DFT results

According to DFT-HSE06, the P_Hf defect in monoclinic hafnium oxide (net spin 0 μB at charge +1 and 1 μB at charge 0, in a metastable form at charge 0) (remark: one charge is never the lowest (negative U); the host also self-traps holes; such values missed their lab check) has a full width at half maximum of the emission band at 0 K for hole capture at charge 0 of 0.54 eV.
According to DD-r2SCAN, the N_O defect in alpha-quartz silica (P3₂21) (net spin 2 μB at charge +1 and 1 μB at charge 0) (remark: such values missed their lab check) has a luminescence band width at 0 K for capture of an electron by the defect with charge +1 of 0.77 eV and a full width at half maximum of the emission band at 0 K for hole capture at charge 0 of 0.73 eV.
According to DD-r2SCAN, Ag on Si's site next to interstitial H in diamond cubic Si (Fd-3m) (net spin 1 μB at charge +1 and 2 μB at charge 0) (remark: the spin is unsure; such values missed their lab check) has a luminescence band width at 0 K for capture of an electron by the defect with charge +1 of 0.09 eV.
According to DFT-HSE06, Ga on Si's site next to a vacancy of C in 4H-SiC (P63mc) (on the hexagonal site of Si and the quasi-cubic site of C, net spin 0 μB at charge +1 and 1 μB at charge 0) (remark: such values missed their lab check) has a luminescence band width at 0 K for capture of an electron by the defect with charge +1 of 0.36 eV and a full width at half maximum of the emission band at 0 K for hole capture at charge 0 of 0.40 eV.
According to DFT-HSE06, the Mn_Ga defect in beta-gallium oxide (C2/m) (on the Ga site with 6 O neighbours at a mean 2.00 Å, net spin 4 μB at charge 0 and 5 μB at charge -1) (remark: the host also self-traps holes; such values missed their lab check) has a full width at half maximum of the emission band at 0 K for hole capture at charge -1 of 0.58 eV.
According to DFT-r2SCAN, the Sb_N defect in beta-silicon nitride (on the N site with 3 Si neighbours at a mean 1.74 Å, net spin 0 μB at charge 0 and 1 μB at charge -1) (remark: it has rearranged away from the named sites; one charge is never the lowest (negative U); such values missed their lab check) has a full width at half maximum of the emission band at 0 K for hole capture at charge -1 of 0.70 eV.
According to DD-r2SCAN, Mn on La's site in hexagonal La2O3 (P-3m1) (net spin 1 μB at charge +3 and 2 μB at charge +2) (remark: the spin is unsure; may be a broken-symmetry spin state; such values missed their lab check) has a luminescence band width at 0 K for capture of an electron by the defect with charge +3 of 0.47 eV.
At the DD-r2SCAN level, the Se_Ge defect in diamond-cubic germanium (Fd-3m) (net spin 0 μB at charge +2 and 1 μB at charge +1) (remark: such values missed their lab check) shows a luminescence band width at 0 K for capture of an electron by the defect with charge +2 of 0.05 eV and a full width at half maximum of the emission band at 0 K for hole capture at charge +1 of 0.05 eV.
According to DFT-r2SCAN, the Niᵢ defect in wurtzite gallium nitride (P6₃mc) (net spin 1 μB at charge +1 and 0 μB at charge 0) (remark: such values missed their lab check) has a full width at half maximum of the emission band at 0 K for hole capture at charge 0 of 0.34 eV.
At the DFT-r2SCAN level, N on Si's site in zinc-blende SiGe (F-43m) (an ordered alloy, net spin 0 μB at charge +1 and 1 μB at charge 0) (remark: such values missed their lab check) shows a luminescence band width at 0 K for capture of an electron by the defect with charge +1 of 0.07 eV and a full width at half maximum of the emission band at 0 K for hole capture at charge 0 of 0.07 eV.
According to HISS, the Ag_Ga defect in IGZO (InGaZnO₄) (P2/m) (with its cations ordered, net spin 1 μB at charge +1 and 0 μB at charge 0) (remark: such values missed their lab check) has a luminescence band width at 0 K for capture of an electron by the defect with charge +1 of 0.47 eV.
At the DFT-r2SCAN level, the Vac_O defect in ordered Hf₀.₅Zr₀.₅O₂ (Pc) (on the O site with 2 Hf + 2 Zr neighbours at a mean 2.19 Å, net spin 0 μB at charge 0 and 1 μB at charge -1, in a metastable form at charge 0) (remark: the host also self-traps holes; such values missed their lab check) shows a full width at half maximum of the emission band at 0 K for hole capture at charge -1 of 0.47 eV.
At the DFT-HSE06 level, the Ir_Al defect in sapphire (alumina) (net spin 3 μB at charge +3 and 2 μB at charge +2) (remark: such values missed their lab check) shows a luminescence band width at 0 K for capture of an electron by the defect with charge +3 of 0.66 eV.